Computed values

Crystal	Space group	System	Theory	Remark	Result
ordered NiGe₀.₅Si₀.₅	P2₁/m, monoclinic	+2% biaxial strain in the (001) plane	DFT (PBEsol)	-	density of electronic states g(E) within roughly 0.2 eV on either side of the Fermi level 0.264 states/eV per atom; average in-plane stress (tensile positive) 5.021 GPa
TiNbGe₂	Pmm2, orthorhombic	on the lattice of TiVGe2	DFT (PBE)	-	density of electronic states g(E) within roughly 0.2 eV on either side of the Fermi level 0.493 states/eV per atom; avg. Fermi velocity vF 5.328 10⁵ m/s
TaMoP2Cl2	P-6m2	at 1 GPa	LDA (VWN)	-	density of electronic states g(E) within roughly 0.2 eV on either side of the Fermi level 0.650 states/eV per atom
VPt₂Se₄Te₂	P-3m1, trigonal	at 2 GPa	PBE+D3(BJ)	-	density of electronic states g(E) within roughly 0.2 eV on either side of the Fermi level 0.484 states/eV per atom; spin polarization near the Fermi level 67.80 %; highest spin magnetic moment among all atomic sites 1.657 μB
WReS4	P-6m2	-	r2SCAN meta-GGA	-	density of electronic states g(E) within roughly 0.2 eV on either side of the Fermi level 0.360 states/eV per atom; spin polarization near the Fermi level 83.56 %; highest spin magnetic moment among all atomic sites 0.675 μB
ordered BiTe₀.₂₅Se₀.₇₅	R-3m, rhombohedral	+2% biaxial strain in the (0001) plane	DFT-LDA	-	density of electronic states g(E) within roughly 0.2 eV on either side of the Fermi level 0.530 states/eV per atom; energy relative to the unstrained structure 6.150 meV per atom; average in-plane stress (tensile positive) 1.780 GPa
Mg3SnSe2Te2	Pmmm	-	DFT (PBEsol)	doubtful	density of electronic states g(E) within roughly 0.2 eV on either side of the Fermi level 0.068 states/eV per atom
Cu3GaN	Pm-3m	at 5 GPa	r²SCAN+SOC	-	density of electronic states g(E) within roughly 0.2 eV on either side of the Fermi level 0.355 states/eV per atom
Ga₂Se₂Te	-	2D sheet, on the lattice of Sb2Se2Te	r2SCAN meta-GGA	-	density of electronic states g(E) within roughly 0.2 eV on either side of the Fermi level 0.588 states/eV per atom
CdHgO2	P4/mmm	+2.25% uniaxial strain along [100], other dimensions held	DFT (PBEsol)	-	density of electronic states g(E) within roughly 0.2 eV on either side of the Fermi level 0.170 states/eV per atom; avg. Fermi velocity vF 3.623 10⁵ m/s; energy relative to the unstrained structure 3.372 meV per atom; uniaxial normal stress (compression negative) 3.803 GPa
ZrW₂MoN₄	P2/m, monoclinic	+1.6% uniaxial strain along [100]	DFT (PBEsol)	doubtful: the k-mesh, or the interpolation on it, may be too coarse	density of electronic states g(E) within roughly 0.2 eV on either side of the Fermi level 0.418 states/eV per atom
IrNi₃Ge₂Si₂	Pm, monoclinic	-	DFT (PBEsol)	-	density of electronic states g(E) within roughly 0.2 eV on either side of the Fermi level 0.278 states/eV per atom